HSE06 (relaxed in HSE06) predicts that H_i in amorphous InGaZnO4 generated with a cooling rate of 270 K/ps (mean over samples) (remark: a learned potential made the glass; the activation energy is too high, to judge by measurements) has a long-range migration barrier from the deepest site (charge +1) of 1.39 eV. r2SCAN ΔSCF on r2SCAN+rVV10 geometries predicts that a C atom (in C2H4O2; bonded to 3 H and C) of reacted acetic acid (turned into C3H7O2 (with CH3 from the slab, on Si)) on amorphous SiO2 with 4.1 Si-CH3 groups/nm² (coverage = 0.69/nm2) (remark: its lab check passed, but had no case like this; one small patch, and a learned potential made the glass; other products may be lower) has a core-level C 1s binding energy (from the vacuum level of the adsorbate-free surface, calibrated to one measured line) of 289.59 eV. PBEsol predicts that the (103)[010] symmetric tilt GB of C11b MoSi2 with an interstitial N solute (solute coverage of one atom per 0.99 nm²) (remark: not checked against measurements) has a Rice-Wang change in the work of separation per solute atom (negative if embrittling) (solute at its most stable site on either fracture surface) of -2.72 eV. HSE06 ΔSCF on r2SCAN+rVV10 geometries predicts that a Ti atom (bonded to 4 Cl, and to O of the surface) of intact adsorbed TiCl4 on bare m-HfO2(-111) surface (coverage = 0.76/nm2) (remark: its lab check passed, but had no case like this; its calibration, in a metal, may not carry over; less sure, as electrons probably drifted into a level that the hole pulls down; less sure for a transition metal in a compound) has a core-level Ti 2p3/2 binding energy (from the vacuum level of the adsorbate-free surface, calibrated to one measured line) of 463.59 eV. CCSD(T)//ωB97X-D3(BJ) gives gas-phase SO2F⁺ production via e⁻ + FSO3H → SO2F⁺ + OH + 2e⁻ (parent molecule: fluorosulfonic acid) (remark: not checked against measurements) a thermochemical threshold energy at 0 K of 14.51 eV. RPBE on rescaled r2SCAN geometries gives a free-standing 0.77 nm thick (100) film of NiSi [Pnma] (12 atomic layers, both faces Si-terminated and cut 0.87 Å above the next Ni layer, with 5.4 N atoms/nm² adsorbed in an ordered layer on the top face) (remark: partly reconstructed from the ideal cut) a density of states at the Fermi level (per atom of the conductor) of 0.376 states/(eV atom). HSE06 ΔSCF gives the mean line of the regular O atoms inside the amorphous Al2SiO5 in a stack of (0001) GaN capped with Al2SiO5 (remark: one small model of the interface) a core-level O 1s binding energy (from the valence band maximum of GaN, calibrated to one measured line) of 529.59 eV. HSE06 predicts that LaRhSi [P213] (r2SCAN structure) has a product ρλ of resistivity and mean free path (constant mean free path) of 37.8 ×10⁻¹⁶ Ω m². transition-state theory on rev-vdW-DF2//r2SCAN+rVV10 gives the reaction O-H* + MoO2Cl2 → O-MoOCl2(OH)* on hydroxylated monoclinic ZrO2(-111), with 4.5 bridging OH per nm² (1.33 nm² cell, gas at 10 Pa) (remark: this method missed its lab check on sticking probabilities; includes a rearrangement of the surface; with estimated vibrations) a log10 of the rate constant of the reaction from the adsorbed state in s⁻¹ (250 °C) of 2.2. r2SCAN+rVV10 gives one Ag adatom on freestanding perfect h-BN monolayer with the in-plane lattice expanded by 2% biaxially (as adsorbed) (remark: this method missed its lab check) a distance from the sheet's mid-plane of 2.69 Å. PBE0-D3(BJ)//ωB97X-D3(BJ) gives H atom elimination from CF3CH2CHF2 upon gas-phase electron capture to leave the CHF2CHCF3⁻ anion (parent molecule: 1,1,1,3,3-pentafluoropropane) (remark: not checked against measurements) a thermochemical threshold energy at 0 K of 2.00 eV. harmonic transition-state theory on r2SCAN+rVV10//rev-vdW-DF2 predicts that CpH(ads) → Cp(ads) + H(ads) on Al-terminated Al3Ta(110) (remark: the same calculation in rev-vdW-DF2 missed its lab check on barriers) has a log10 of the forward rate constant in s⁻¹ (200 °C) of 9.3, a log10 of the forward rate constant in s⁻¹ (300 °C) of 10.1, a log10 of the forward rate constant in s⁻¹ (400 °C) of 10.7 and a log10 of the reaction probability per collision from the gas (300 °C) of -0.2. LAK + Landauer transport predicts that the Σ57 (227)[1-10] symmetric tilt grain boundary in fcc Al (remark: the same calculation in r2SCAN missed its lab check) has a specific resistance of 0.318 fΩ m², a mean electron reflection probability of 31.1 % and a Landauer conductance per area of 0.9759 ×10¹⁵ S/m². rev-vdW-DF2 gives CH3N(CH2)CH3 adsorbed on the Ru(0001) surface a shortest bond from adsorbate C to surface Ru of 2.18 Å, a shortest bond from adsorbate N to surface Ru of 2.19 Å, a C-H bond length within the adsorbate of 1.14 Å and a longest C-N bond length within the adsorbate of 1.49 Å. rev-vdW-DF2 predicts that atomic F adsorbed on Rh(111) precovered with 11.9 O per nm² (1.01 nm² cell) has a net Bader charge on the adsorbate of -0.53 e, a work function change on adsorption of 0.27 eV and a highest harmonic wavenumber of the adsorbate of 498 cm-1. rev-vdW-DF2//r2SCAN+rVV10 predicts that the reaction GeCl2(g) → GeCl2* (addition to dangling bonds; the Ge atom bridges the two sites) at two bonded surface atoms (bare Si and bare Si) on hydrogen-passivated silicon (110) surface outside the reaction site (surface supercell of 1.25 nm²) (remark: not checked against measurements; one of the step's bonds has already formed) has an adsorption energy before reaction (negative if bound) of -0.88 eV. r2SCAN + transition-state theory gives V_O in a-In-Ga-Zn-O (In:Ga:Zn = 1:1:2) (162-atom supercell, sample 5) (remark: a learned potential made the glass; not checked against measurements) a log10 of the defect's diffusivity in cm²/s (charge +2, at 100 °C) of -18.1, a log10 of the defect's diffusivity in cm²/s (charge +2, at 200 °C) of -14.6, a log10 of the defect's diffusivity in cm²/s (charge +2, at 300 °C) of -12.4 and a log10 of the defect's diffusivity in cm²/s (charge +2, at 400 °C) of -10.8. RPBE on rescaled r2SCAN geometries predicts that a suspended (110)-oriented film, 2.95 nm in thickness, of RuAl (ruthenium aluminide) [Pm-3m] (thickness: 14 atomic layers, adsorbate: H (ordered, top side only), coverage: 7.9 atoms/nm²) (remark: this method missed its lab check on elements' work functions) has a work function (mean of the top and bottom faces) of 4.69 eV. r2SCAN-D4/SMD//B3LYP-D4 gives the aqueous cleavage of the Si-Si bond of Si(SiH3)F2-SiH3 (a cluster model of silicon) by water (helped by H3PO4) (3 further explicit waters, etchant at 1 mol/L, associative path) (remark: this method missed its lab check) a Gibbs energy of the reactant complex relative to the separated reactants (25 °C) of 16.5 kJ/mol, a Gibbs energy of the first transition state relative to the separated reactants (Si-O forms and H transfer, 25 °C) of 50.6 kJ/mol, a Gibbs energy of the intermediate relative to the separated reactants (adduct, 25 °C) of 33.1 kJ/mol, a Gibbs energy of the second transition state relative to the separated reactants (Si-Si breaks and 2 H transfers, 25 °C) of 80.8 kJ/mol and a Gibbs energy of the product complex relative to the separated reactants (25 °C) of -92.7 kJ/mol. B2GP-PLYP-D3(BJ)//ωB97X-D3(BJ) gives dissociative electron attachment to gas-phase GaF2Cl yielding F⁻ and GaFCl (remark: not checked against measurements) a thermochemical threshold energy at 0 K of 1.81 eV. B2GP-PLYP-D3(BJ)//ωB97X-D3(BJ) predicts that gaseous Ir(NH2)⁺ (quartet, cation of: amidoiridium) (remark: the doublet is spin-contaminated, so the true gap may differ much) has an electronic energy of the doublet relative to the quartet of 0.21 eV. HSE06 on r2SCAN+rVV10 geometries gives B/Y co-substituted AlN in the layered hexagonal phase, kept flat, with cation-site fractions of 16.7% and 16.7%, respectively (zero stress, one Al32B8Y8N48 special quasirandom structure (SQS)) (remark: not checked against measurements) a highest filled level relative to the wurtzite phase's (aligned at the anions) of 0.24 eV and a lowest empty level relative to the wurtzite phase's (aligned at the anions) of -0.14 eV. r²SCAN predicts that an added Ti atom in a-Ta75Si25 (geometry-optimized from the largest cavities, site average) (remark: not checked against measurements; a learned potential made the glass) has a solution energy (against bulk Ti) of 1.07 eV. RPBE//rev-vdW-DF2 gives dissociation of adsorbed CH3C(CH2)NC(CH3)NC(CH2)CH3 into adsorbed CH3C(CH2)NC(CH3)NC(CH2)CH2 and an adsorbed H atom on Ni-terminated δ-Ni2Si(100) (axes b < a < c) (remark: not checked against measurements) a reaction energy (each species adsorbed separately) of 0.41 eV.